First-principles data

Ta₃Nb₂Fe [Cmmm, #65], spins ferromagnetic
functional: HISS
calculated band gap: 0.00 eV

TiMo6Cr [Cmmm]
functional: HISS
calculated band gap: 0.00 eV

Au₉Li [Pmmm, #47]
functional: PBEsol
energy of formation: -0.11 eV/atom

HF [Fm3̄m, #225], at 1.5 GPa
functional: r2SCAN+rVV10
median energy of the optical transitions: 8.356 eV

Pd8AgAu [P2/m]
functional: SevenNet-0 (machine-learned potential)
shear modulus (Hill average): 39.26 GPa
Young's modulus (Hill average): 108.7 GPa
Poisson's ratio (Hill average): 0.384
longitudinal speed of sound in a polycrystal: 4.161 km/s
transverse speed of sound in a polycrystal: 1.805 km/s
elastic Debye temperature: 241.2 K

Ti5NbIr6 [Immm]
functional: vdW-DF3-opt2
density of states within about 0.4 eV of the Fermi level: 0.628 states/eV per atom

BaLuTe2Br [P4/mmm]
functional: LDA
lowest optical phonon at the zone centre (negative if imaginary): -38.37 cm⁻¹

TmMn₂Sn₂ [I4/mmm, #139]
functional: PBEsol
volume: 20.0 Å³/atom

Lu₂Se₃ [R3̄m, #166]
functional: rev-vdW-DF2
hole mass (harmonic mean over directions): 0.565 m_e
median energy of the optical transitions: 4.655 eV

CaAg₂S₂ [P3̄m1, #164], at 20 GPa
functional: TASK
onset of strong absorption (10 per μm): 4.003 eV
reflectance at 589 nm: 20.68 %
refractive index at 589 nm: 2.668
extinction coefficient at 589 nm: 0.003
refractive index at 193 nm: 2.429
extinction coefficient at 193 nm: 1.689

CoPd₅Si₃ [I4̄m2, #119]
functional: PET-OMat-S (machine-learned potential)
bulk modulus: 157 GPa

AuSnBi [P4̄3m, #215]
functional: PET-OMat-S (machine-learned potential)
longitudinal speed of sound in a polycrystal: 2.708 km/s
transverse speed of sound in a polycrystal: 0.863 km/s
elastic Debye temperature: 96.61 K

Au₂CuIn [I4/mmm, #139]
functional: HSE06
density of states within about 0.2 eV of the Fermi level: 0.226 states/eV per atom
mean Fermi velocity: 16.12 10⁵ m/s

ZrTi₂Se₆ [C2/m, #12], -1% biaxial strain in the (001) plane
functional: r2SCAN+D3(BJ)
calculated band gap: 0.00 eV

U₂PdC₂ [I4/mmm, #139]
functional: MACE-MPA-0 (machine-learned potential)
elastic constant C44: 56.85 GPa
Poisson's ratio (Hill average): 0.322
longitudinal speed of sound in a polycrystal: 4.245 km/s
transverse speed of sound in a polycrystal: 2.176 km/s
elastic Debye temperature: 292.1 K

NiCuAsO [P4/nmm]
functional: PBEsol
volume: 15.1 Å³/atom